the gas-phase ligand exchange SiH2I2 + SiH2Cl2 → SiH2ClI + SiH2ClI by r²SCAN-D4//ωB97X-D3(BJ) (remark: not checked against measurements) => reaction enthalpy at 298 K 3.3 kJ/mol
bimolecular gas-phase abstraction step SiH3 + WOCl4 → SiH3Cl + WOCl3 by r²SCAN-D4//ωB97X-D3(BJ) (remark: the same calculation in ωB97M-V missed its lab check on transition metals' reaction enthalpies; strong spin-orbit coupling is left out) => reaction enthalpy at 298 K -137.0 kJ/mol
gas-phase conversion of ZrF4 to Zr(HCOO)F3 via protonolysis by HCOOH with release of HF by ωB97M-V//ωB97X-D3(BJ) (remark: this method missed its lab check on transition metals' reaction enthalpies) => reaction enthalpy at 298 K 15.0 kJ/mol, Gibbs energy of reaction at 100 °C and 1 bar 18.9 kJ/mol, Gibbs energy of reaction at 200 °C and 1 bar 20.1 kJ/mol, Gibbs energy of reaction at 300 °C and 1 bar 21.3 kJ/mol, Gibbs energy of reaction at 400 °C and 1 bar 22.4 kJ/mol
gas-phase reaction Si(NMe2)3(NiPr2) → SiH(NMe2)3 + iPrN=CMe2 by PBE0-D3(BJ) (remark: not checked against measurements) => reaction enthalpy at 298 K 124.0 kJ/mol, reaction entropy at 298 K and 1 bar 226 J/(mol K)
gas-phase reaction Al(CH3CH(CH3)O)(CH3)2 + SiH3OH → Al(OSiH3)(CH3)2 + CH3CH(CH3)OH, second reactant: a molecular model of a lone silanol, in its smallest model; surface modeled: silica by r²SCAN-D4//ωB97X-D3(BJ) (remark: not checked against measurements) => reaction enthalpy at 298 K -24.3 kJ/mol
ZrCl4 + AlH3 → ZrHCl3 + AlH2Cl (gas-phase ligand exchange) by PBE0-D3(BJ)//ωB97X-D3(BJ) (remark: not checked against measurements) => reaction enthalpy at 298 K 38.1 kJ/mol
gas-phase ligand exchange Cu(iPr-amd) + BH3 → CuH + BH2N(C(CH3)(NCH(CH3)2))(CH(CH3)2), iPr-amd: N,N'-diisopropylacetamidinate by PBE0-D3(BJ)//ωB97X-D3(BJ) (remark: not checked against measurements) => reaction enthalpy at 298 K -110.0 kJ/mol
gas-phase conversion of InCl3 to InCl2I via protonolysis by HI with release of HCl by ωB97M-V//ωB97X-D3(BJ) => reaction enthalpy at 298 K -29.1 kJ/mol, Gibbs energy of reaction at 100 °C and 1 bar -31.1 kJ/mol, Gibbs energy of reaction at 200 °C and 1 bar -31.5 kJ/mol, Gibbs energy of reaction at 300 °C and 1 bar -31.9 kJ/mol, Gibbs energy of reaction at 400 °C and 1 bar -32.2 kJ/mol
the gas-phase reaction VBr4 + H2O → VBr3(OH) + HBr by ωB97M(2)//PBE0-D3(BJ) (remark: not checked against measurements) => reaction enthalpy at 298 K 27.1 kJ/mol
gas-phase reaction Si(nBu)(NMe2)3 → SiH(NMe2)3 + C4H8, C4H8: 1-butene by CCSD(T)//PBE0-D3(BJ) (remark: not checked against measurements) => reaction enthalpy at 298 K 117.5 kJ/mol
gas-phase reaction CH3CHCH2 → CH2CHCH2 + H by PBE0-D3(BJ) => reaction enthalpy at 298 K 348.0 kJ/mol, reaction entropy at 298 K and 1 bar 108 J/(mol K)
gas-phase protolysis Pt(CH3)2(cod) + CH3OH → Pt(CH3O)(CH3)(cod) + CH4, cod: 1,5-cyclooctadiene by PW6B95-D3(BJ)//ωB97X-D3(BJ) (remark: the same calculation in ωB97M-V missed its lab check on transition metals' reaction enthalpies) => reaction enthalpy at 298 K -33.1 kJ/mol
SiBr4 + Si2H6 → SiHBr3 + SiH3SiH2Br (gas-phase ligand exchange) by CCSD(T)//ωB97X-D3(BJ) (remark: not checked against measurements) => reaction enthalpy at 298 K -5.2 kJ/mol
abstraction reaction NbBr5 + H → NbBr4 + HBr in the gas phase by CCSD(T)//ωB97X-D3(BJ) (remark: the same calculation in ωB97M-V missed its lab check on transition metals' reaction enthalpies) => reaction enthalpy at 298 K -157.5 kJ/mol
the gas-phase reaction Ir(acac)(cod) → Ir(CH3)(cod) + CH3C(O)CHCO, acac: acetylacetonate, cod: 1,5-cyclooctadiene by PBE0-D3(BJ) (remark: not checked against measurements) => reaction enthalpy at 298 K 316.5 kJ/mol, reaction entropy at 298 K and 1 bar 226 J/(mol K)
gas-phase reaction MoOF4 + Si(NH2)(OSiH3)3 → MoO(NH2)F3 + SiF(OSiH3)3, second reactant: a molecular model of an amino group on oxide; surface modeled: silicon oxynitride by CCSD(T)//ωB97X-D3(BJ) (remark: not checked against measurements) => reaction enthalpy at 298 K -44.1 kJ/mol
gas-phase reaction AlH2(CH2CHCH2) → AlH + CH3CHCH2 by ωB97M(2)//PBE0-D3(BJ) (remark: the same calculation in ωB97M-V missed its lab check) => reaction enthalpy at 298 K 126.6 kJ/mol
gas-phase reaction Co(iPr-amd)2 + H2O → Co(OH)(iPr-amd) + HiPr-amd, iPr-amd: N,N'-diisopropylacetamidinato by ωB97M-V//PBE0-D3(BJ) (remark: not checked against measurements) => reaction enthalpy at 298 K 69.2 kJ/mol, Gibbs energy of reaction at 298 K and 1 bar 51 kJ/mol, Gibbs energy of reaction at 500 K and 1 bar 37 kJ/mol, Gibbs energy of reaction at 700 K and 1 bar 22 kJ/mol
gas-phase reaction MoO2Cl → MoOCl + O by optB88-vdW//PBE0-D3(BJ) (remark: not checked against measurements) => reaction enthalpy at 298 K 673.4 kJ/mol
gas-phase reaction Ir(MeCp)(chd) + H2O → Ir(OH)(chd) + MeCpH, chd: 1,3-cyclohexadiene by CCSD(T)//PBE0-D3(BJ) (remark: not checked against measurements) => reaction enthalpy at 298 K 191.2 kJ/mol
the gas-phase reaction MoO2Cl2 + SiH4 → MoO2HCl + SiH3Cl by PBE0-D3(BJ) (remark: not checked against measurements) => reaction enthalpy at 298 K 48.8 kJ/mol, reaction entropy at 298 K and 1 bar 23 J/(mol K)
gas-phase reaction W((CH3)3CN)2(N(CH3)2)2 → W(CH3C(CH3)N)((CH3)3CN)(N(CH3)2)2 + CH3 by r²SCAN+rVV10//PBE0-D3(BJ) (remark: not checked against measurements) => reaction enthalpy at 298 K 261.5 kJ/mol
gas-phase reaction HCHO → HCO + H by PBE0-D3(BJ) (remark: not checked against measurements) => reaction enthalpy at 298 K 356.3 kJ/mol, reaction entropy at 298 K and 1 bar 120 J/(mol K)
gas-phase conversion of RuOF4 to RuOClF3 via protonolysis by HCl with release of HF by PBE0-D3(BJ)//ωB97X-D3(BJ) (remark: the same calculation in ωB97M-V missed its lab check on transition metals' reaction enthalpies) => reaction enthalpy at 298 K -42.9 kJ/mol
gas-phase reaction HfF4 + H2S → HfF3(SH) + HF by r²SCAN-D4//PBE0-D3(BJ) (remark: not checked against measurements) => reaction enthalpy at 298 K 91.1 kJ/mol
gas-phase reaction SiH3(NsBu2) → SiH2 + HNsBu2 by PBE0-D3(BJ) (remark: not checked against measurements) => reaction enthalpy at 298 K 272.6 kJ/mol, reaction entropy at 298 K and 1 bar 166 J/(mol K)
the gas-phase ligand exchange Ni(CH2CHCH2)Cp + AlH3 → NiHCp + AlH2(CH2CHCH2) by PBE0-D3(BJ)//ωB97X-D3(BJ) (remark: not checked against measurements) => reaction enthalpy at 298 K 64.1 kJ/mol
gas-phase reaction CoCp(CO) + Si(CH3)(OSiH3)3 → Co(Si(OSiH3)3)(CH3)Cp(CO), second reactant: a molecular model of a methyl; surface modeled: a low-k organosilicate by ωB97M-V//ωB97X-D3(BJ) (remark: not checked against measurements; a species has a lower, rearranged form; a species is a high-lying singlet, not what would really form) => reaction enthalpy at 298 K 6.8 kJ/mol, Gibbs energy of reaction at 100 °C and 1 bar 89.4 kJ/mol, Gibbs energy of reaction at 200 °C and 1 bar 111.7 kJ/mol, Gibbs energy of reaction at 300 °C and 1 bar 133.8 kJ/mol, Gibbs energy of reaction at 400 °C and 1 bar 155.9 kJ/mol
gas-phase reaction AlH2(OEt) → AlH2(OH) + C2H4 by ωB97M(2)//PBE0-D3(BJ) (remark: not checked against measurements) => reaction enthalpy at 298 K 52.8 kJ/mol
gas-phase reaction In(NEtMe)3 → InH(NEtMe)2 + MeN=CHMe by PBE0-D3(BJ) (remark: not checked against measurements) => reaction enthalpy at 298 K 73.2 kJ/mol, reaction entropy at 298 K and 1 bar 186 J/(mol K)
gas-phase reaction HfCp2Cl2 + Si(OH)3(Si(OH)3) → Hf(Si(OH)3)Cp2Cl + SiCl(OH)3, second reactant: a molecular model of an oxygen vacancy, which is an Si-Si bond; surface modeled: silica by PBE0-D3(BJ)//ωB97X-D3(BJ) (remark: not checked against measurements) => reaction enthalpy at 298 K 41.2 kJ/mol
gas-phase reaction Sn(OEt)4 + HF → SnF(OEt)3 + EtOH by ωB97M(2)//PBE0-D3(BJ) (remark: not checked against measurements) => reaction enthalpy at 298 K -26.4 kJ/mol